Simulation summary

titanium orthosilicate [P2, No. 3], +2% (010) biaxial strain by LDA (remark: doubtful) -> m_h* (harmonic average over directions) 1.954 mₑ
tellurium(IV) fluoride [P2_12_12_1, No. 19] by GLLB-SC -> m_h* (harmonic average over directions) 0.796 mₑ
AlB3N3P [Cm], +2% biaxial strain in the (001) plane by GFN1-xTB (tight binding) (remark: doubtful) -> m_h* (harmonic average over directions) 0.502 mₑ
GaIn3Se4 [P3m1, No. 156], -2% (0001) biaxial strain by PBE+D3(BJ) -> m_h* (harmonic average over directions) 0.202 mₑ